With ωB97M-V/SMD//B3LYP-D4, we obtain for the second intermediate in the aqueous cleavage of the Si-C bond of SiF3-CH2Cl (a cluster model of a low-k film, as made or after a plasma) by HF2⁻ (3 further explicit waters, etchant at 1 mol/L, associative path; at this point: adduct) a Si-C Wiberg bond order (bond to the leaving group) of 0.65, an intrinsic atomic orbital charge on the central Si of 1.91 e and an intrinsic atomic orbital charge on the leaving C of -0.68 e.